DFT results

At the spin-polarised G0W0@HSE06 (with PBE+U's spin-orbit coupling added) level, CaMn2Sb2 (space group P-3m1) (start: HSE06) shows a HSE06+G0W0 band gap with spin-orbit coupling of 1.06 eV, an exchange splitting of the conduction band minimum from G0W0 on top of HSE06 including spin-orbit coupling of 0.00 eV and an offset of the lowest unoccupied d level above the conduction band edge from HSE06-based G₀W₀ including spin-orbit coupling of 0.00 eV.